Calculated properties

Task: estimate the B3LYP-D4/C-PCM with no outer waters result for the aqueous [Ta(SO4)(OH)3(H2O)2] complex (distorted octahedral, singlet, ligand bound by 1 sulfuryl O; ligand, in any protonation state: sulfate).
Answer: bond length from Ta to the ligand's sulfuryl O 2.008 Å, d_min(Ta–OH) 1.891 Å, d_max(Ta–OH) 1.902 Å, shortest Ta–OH2 bond length 2.209 Å and longest Ta–OH2 bond length 2.238 Å